Simulation summary

When cubic Ni2Zr [Fd-3m, No. 227] is calculated with PBEsol+DMFT, the largest lasting moment of a d shell in the paramagnet is 0.062 μB, the largest instantaneous moment of a d shell is 1.050 μB and the mass enhancement of the quasiparticles is 1.202.
We ran PBEsol+DMFT on TiPtCuIn [F-43m] (on the lattice of TiNiCuIn) and found that its largest lasting moment of a d shell in the paramagnet is 0.118 μB, its largest instantaneous moment of a d shell is 1.616 μB and its mass enhancement of the quasiparticles is 1.120.
We ran PBEsol+DMFT on PdPt5Fe2 [I4/mmm] (remark: not the ground state) and found that its largest lasting moment of a d shell in the paramagnet is 2.925 μB and its largest instantaneous moment of a d shell is 3.059 μB.
When Ni3Al [Fm-3m] is calculated with PBEsol+DMFT, the largest lasting moment of a d shell in the paramagnet is 0.184 μB, the largest instantaneous moment of a d shell is 1.016 μB and the mass enhancement of the quasiparticles is 1.570.
We ran PBEsol+DMFT on FeRh3Al2 [P4/mmm] and found that its largest lasting moment of a d shell in the paramagnet is 2.962 μB and its largest instantaneous moment of a d shell is 3.088 μB.
When KNbO3 [R-3] is calculated with PBEsol+DMFT, the largest lasting moment of a d shell in the paramagnet is 0.033 μB and the largest instantaneous moment of a d shell is 1.360 μB.
When tetragonal Ru2YGeP [I4mm, No. 107] is calculated with PBEsol+DMFT, the largest lasting moment of a d shell in the paramagnet is 0.071 μB, the largest instantaneous moment of a d shell is 1.441 μB and the mass enhancement of the quasiparticles is 1.070.
We ran PBEsol+DMFT on cubic Al2Co [Fm-3m, No. 225] and found that its largest lasting moment of a d shell in the paramagnet is 0.120 μB, its largest instantaneous moment of a d shell is 1.305 μB and its mass enhancement of the quasiparticles is 1.253.
We ran PBEsol+DMFT on monoclinic Sn2MoHfS8 [C2/m, No. 12] ((010) in-plane biaxial strain of +0.75%) and found that its largest lasting moment of a d shell in the paramagnet is 1.212 μB and its largest instantaneous moment of a d shell is 2.057 μB.
When tetragonal Mg4Co2Fe [I4/mmm, No. 139] (in the FeCo2Al4 lattice) is calculated with PBEsol+DMFT, the largest lasting moment of a d shell in the paramagnet is 1.599 μB and the largest instantaneous moment of a d shell is 1.960 μB.
When trigonal Ga2Cu2S5 [P-3m1, No. 164] is calculated with PBEsol+DMFT, the largest lasting moment of a d shell in the paramagnet is 0.024 μB, the largest instantaneous moment of a d shell is 0.380 μB and the mass enhancement of the quasiparticles is 1.004.
We ran PBEsol+DMFT on hexagonal VTa2N3 [P-62c, No. 190] and found that its largest lasting moment of a d shell in the paramagnet is 0.122 μB, its largest instantaneous moment of a d shell is 1.689 μB and its mass enhancement of the quasiparticles is 1.203.
We ran PBEsol+DMFT on monoclinic NiK2F2Br2 [C2/m, No. 12] and found that its largest lasting moment of a d shell in the paramagnet is 1.907 μB and its largest instantaneous moment of a d shell is 1.931 μB.
When Mo2Si [P-31m] is calculated with PBEsol+DMFT, the largest lasting moment of a d shell in the paramagnet is 0.076 μB, the largest instantaneous moment of a d shell is 1.758 μB and the mass enhancement of the quasiparticles is 1.104.
When Mn2InGa [P4/mmm] is calculated with PBEsol+DMFT, the largest lasting moment of a d shell in the paramagnet is 2.783 μB and the largest instantaneous moment of a d shell is 3.123 μB.
We ran PBEsol+DMFT on TiNb2Co6Ga3 [Immm] and found that its largest lasting moment of a d shell in the paramagnet is 0.517 μB, its largest instantaneous moment of a d shell is 1.696 μB and its mass enhancement of the quasiparticles is 1.970.